We ran r2SCAN+rVV10 on C8H6N2O4 [C2221] and found that its electron band mass is 9.50 m_0.
We ran r2SCAN on Ba2InRuO6 [No. 164] and found that its electron density-of-states effective mass is 5.3 m_0, its effective density of states for electrons at room temperature is 3.1e+20 cm⁻³, its energy separation to the next conduction band of the same spin is 0.00 eV, its effective hole mass is 4.9 m_0, its valence-band density-of-states effective mass is 4.2 m_0 and its NV (300 K) is 2.2e+20 cm⁻³.
We ran r2SCAN on La3RhSn2 [No. 62] and found that its mean net atomic charge of La from Bader analysis is 1.36 e, its mean net atomic charge of Rh from Bader analysis is -1.29 e and its mean net atomic charge of Sn from Bader analysis is -1.39 e.
We ran r2SCAN on Hf2Ta2Ir [No. 139] and found that its mean net atomic charge of Hf from Bader analysis is 1.30 e, its mean net atomic charge of Ta from Bader analysis is -0.34 e and its mean net atomic charge of Ir from Bader analysis is -1.93 e.
We ran r2SCAN on Sm2US5 [No. 62] and found that its conduction-band effective mass along b is 0.78 m_0, its electron mass parallel to the a-axis is 0.81 m_0 and its electron effective mass along the c axis is 1.1 m_0.
When Ba3Sr2InAl5 [No. 187] is calculated with r2SCAN, the ħω_p is 1.92 eV, the root-mean-square Fermi velocity is 2.62 ×10⁵ m/s, the resistivity–mean free path product (ρλ) is 40.3 ×10⁻¹⁶ Ω m², the lowest Drude plasma frequency is 1.85 eV, the largest principal plasma frequency is 1.95 eV and the resistivity–mean free path product along the best axis is 38.0 ×10⁻¹⁶ Ω m².
When Sr2Zn3Al4Si [P-4m2] is calculated with r2SCAN, the mean Sr Bader volume is 19.0 Å^3, the mean Zn Bader volume is 24.8 Å^3, the mean Al Bader volume is 15.7 Å^3 and the mean Si Bader volume is 29.1 Å^3.
When La2Cr2C3 [No. 12] is calculated with r2SCAN + spin-orbit coupling, the magnetic anisotropy constant K is 0.31 MJ/m³ and the MCA energy is 0.10 meV per magnetic atom.